Computed values

| formula | system | functional | remark | result |
|---|---|---|---|---|
| amorphous In-Ga-Zn-O (In:Ga:Zn = 2:1:1) | O atom (bonded to 2 In, 1 Ga and 1 Zn; 2.71 Å from the defect) at an O vacancy holding one H (charge +1; as H on metal; the missing O was bonded to 1 In, 1 Ga and 1 Zn; nearest metals Ga at 1.7 Å, Zn at 2.1 Å, In at 2.1 Å, In at 3.6 Å and In at 3.8 Å) | HSE06 on r2SCAN geometries | such values missed their lab check; a learned potential made the glass | ¹⁷O NMR quadrupolar coupling parameter C_Q -1.80 MHz |
| InGaZnO4 in the amorphous phase | O atom (bonded to 1 In and 2 Ga; 2.02 Å from the defect) at an O vacancy (charge +2; the missing O was bonded to 1 In, 2 Ga and 1 Zn; nearest metals Ga at 2.2 Å, Ga at 2.2 Å, In at 2.3 Å, Zn at 2.7 Å and In at 3.3 Å) | LAK on r2SCAN geometries | such values missed their lab check; a learned potential made the glass | ¹⁷O NMR quadrupolar coupling parameter C_Q 4.38 MHz |
| amorphous In-Ga-Zn oxide (In:Ga:Zn = 3:1:1) | O atom (bonded to 3 In and 1 Ga; 3.37 Å from the defect) at interstitial H (charge -1; as H on metal; nearest metals In at 2.0 Å, In at 2.0 Å, In at 2.8 Å, In at 2.9 Å and In at 3.0 Å) | r2SCAN meta-GGA | such values missed their lab check; a learned potential made the glass; usually not the lowest form at this charge; includes a lasting rearrangement of the glass | ¹⁷O NMR quadrupolar coupling parameter C_Q 2.35 MHz; EFG asymmetry parameter η 0.44 |
| amorphous Ga-Zn oxide (Ga:Zn = 1:1) | O atom (neighbours Ga at 1.84 Å (which has 4 O), Ga at 1.96 Å (5 O), Zn at 2.02 Å (4 O); 1.92 Å from the defect) at an O vacancy (charge +2; the missing O was bonded to 2 Ga and 1 Zn; nearest metals Ga at 1.9 Å, Ga at 2.0 Å, Zn at 2.2 Å, Zn at 3.1 Å and Ga at 3.2 Å) | HSE06 on r2SCAN geometries | such values missed their lab check; a learned potential made the glass | ¹⁷O NMR quadrupolar coupling parameter C_Q 5.60 MHz; EFG asymmetry parameter η 0.75 |
| amorphous In-Ga-Zn-O (In:Ga:Zn = 1:3:2) | O atom (bonded to 1 In, 1 Ga and 1 Zn; 3.05 Å from the defect) at an O vacancy (charge +2; the missing O was bonded to 1 In, 1 Ga and 1 Zn; nearest metals Zn at 2.4 Å, In at 2.5 Å, Ga at 2.8 Å, Zn at 3.1 Å and Zn at 3.3 Å) | LAK on r2SCAN geometries | such values missed their lab check; a learned potential made the glass | ¹⁷O NMR quadrupolar coupling parameter C_Q 4.52 MHz |
| amorphous In-Ga-Zn-O (In:Ga:Zn = 3:1:2) | O atom (bonded to 3 In and 1 Zn; 3.32 Å from the defect) at an O vacancy holding one H (charge +1; as H on metal; the missing O was bonded to 3 In and 1 Zn; nearest metals Zn at 1.7 Å, In at 2.2 Å, In at 2.5 Å, In at 2.6 Å and In at 3.4 Å) | HSE06 on r2SCAN geometries | such values missed their lab check; a learned potential made the glass; includes a lasting rearrangement of the glass | ¹⁷O NMR quadrupolar coupling parameter C_Q -1.38 MHz |
| a-In-Zn-O (cation ratio In:Zn = 1:3) | O atom (bonded to 2 In and 2 Zn at 1.95 to 2.20 Å), quenched structure 1, no defects | LAK on r2SCAN geometries | such values missed their lab check; a learned potential made the glass | ¹⁷O NMR quadrupolar coupling parameter C_Q 2.78 MHz |
| amorphous In-Ga-Zn-O (In:Ga:Zn = 10:1:1) | O atom (bonded to 2 In and 1 Ga; to 3 In and 1 Ga without the defect; 3.80 Å from the defect) at interstitial H (charge -1; as a hydroxyl; nearest metals Zn at 2.3 Å, Ga at 2.4 Å, In at 2.6 Å, In at 2.6 Å and In at 2.9 Å) | LAK on r2SCAN geometries | such values missed their lab check; a learned potential made the glass; it may ionize in a larger cell; metals trap two of the electrons, and in HSE06 such forms are almost never as stable as charge +1; includes a lasting rearrangement of the glass | ¹⁷O NMR quadrupolar coupling parameter C_Q 5.45 MHz |